Computed values

orthorhombic Ca2Zn3Ga4Sn in C222, Cd replacing Zn (8-fold site), substitution level 1/9 by DFT-HSE06 -> average DOS within approximately ±0.4 eV of the Fermi level 0.203 states/eV per atom
cubic UNiPt4 in F-43m by HISS (remark: doubtful: it includes the strain energy of another functional's geometry) -> formation energy referenced to the F-43m phases of UPt5 and UNi5 211.5 meV atom⁻¹
α-Cu3V2O8 in P-1 by GAM (remark: doubtful: the moment doesn't fit the electron count, so bands are partly filled on this k-mesh) -> highest spin magnetic moment among all atomic sites 0.502 μ_B
Ba3W2O9 in R-3m, Rb substituting for Ba (site 2 of 2), 1 in 6 by DFT-r2SCAN -> lattice parameter along the a axis 5.746 angstrom, c-axis lattice parameter 21.23 angstrom, mean dopant–neighbour distance over the 12 closest atoms 2.979 angstrom, relative change in mean atomic volume 1.740 %
monoclinic Ge4SeTe3 in Cm, neutral interstitial Te, 24-atom cell, chemical potentials of the pure elements by WC (remark: doubtful: it includes the strain energy of another functional's geometry) -> E_f 2.1 eV
monoclinic Hg2Zn2S3Se in Pm, neutral Zn vacancy defect (next to 3 S and 1 Se), 32-atom cell, chemical potentials of the pure elements by MACE-MPA-0+D3(BJ) (machine-learned potential) -> E_f 2.7 eV
tetragonal K2Ca2SbBi in P4mm, neutral K vacancy defect (next to 1 Sb), simulation box of 24 atoms by B1WC -> calculated electronic gap between occupied and empty levels 0.000 eV
Ag2LiPO4 in I-4 by MACE-MPA-0 (machine-learned potential) -> formation energy -1.6 eV/atom
orthorhombic RhAsS (010) surface in Pca2_1, 11.5-Å-thick slab by HISS -> calculated min. direct gap 1.093 eV
tetragonal Ru2IrSi3 in P4/mmm, neutral Ir vacancy defect, simulation box of 24 atoms by DFT-HSE06 -> average DOS within approximately ±0.4 eV of the Fermi level 0.150 states/eV per atom
trigonal Mg3Y3IrAgCu in P3, neutral Mg antisite on the Y site, simulation box of 27 atoms by DFT-r2SCAN -> average outward relaxation of the first-neighbor shell around the defect -0.041 angstrom, largest atomic shift in the host crystal 0.114 angstrom
monoclinic SrPbZr3O8 in Cm by DFT-HSE06 -> calculated band gap Eg 4.8 eV